First-principles data

* monoclinic IGZO (InGaZnO$_{4}$) in P2/m, #10, yttrium incorporated on the gallium sublattice, ordered-cation model, ground-state structure for each q: r²SCAN (remark: not checked against measurements) relaxation volume of the defect with charge 0 13.3 Å^3, slope of the defect formation energy versus biaxial strain in the (001) plane (tensile positive) for charge state 0 -67 meV/%, slope of defect formation energy vs. axial tensile strain, uniaxial stress in the [100] direction, q = 0 -2 meV/%
* 3C-silicon carbide in F$\bar{4}$3m, #216, interstitial zinc, 1×10²⁰ cm⁻³ of defects in the +2 charge state, neglecting phonon-carrier scattering: HSE06 (partly with r²SCAN force constants) + T-matrix and Boltzmann transport (remark: the same calculation in r2SCAN missed its lab check on dopants that give free carriers; the defect's scattering is probably a little low; may not be converged in the phonon mesh) lattice thermal conductivity at 300 K with defect scattering from force-constant changes only (defect mass neglected) 310 W m⁻¹ K⁻¹
* alpha-cristobalite SiO$_{2}$ (101) surface carrying 4.9 × 10¹⁴ single silanols/cm², band of the Hf-H stretch of HfH bonded to five C, N and O (one mode per cell) at the reacting site after the step O-Hf(C5H5)(NMe2)2* → O-HfH(C5H5)(NMe2)* + MeN=CH2 (earlier: HfCp(NMe2)3 binds at O-H and loses NMe2 as HNMe2), 1.6 nm² supercell: GGA-PBEsol (remark: not checked against measurements; the product may have lower forms; rough, from few k-points) IR intensity per cell summed over both in-plane directions 650 km/mol
* 6-atom copper nucleus on the surface of monolayer WS$_{2}$, lowest total energy among the structures sampled, no cluster-surface reaction: rev-vdW-DF2 (remark: the same calculation in r2SCAN+rVV10 missed its lab check) −E$_{form}$ per atom of the adsorbed cluster, relative to isolated adatoms (positive = stable) 1.16 eV, energy cost of splitting off one atom as an isolated adatom 1.87 eV, energy per atom above the bulk-metal reference 1.32 eV, energy released per atom on forming the adsorbed cluster from free gas-phase atoms (positive if exothermic) 2.28 eV, fragmentation energy into adsorbed clusters of 4 and 2 atoms 2.22 eV, fragmentation energy into adsorbed clusters of 3 and 3 atoms 2.68 eV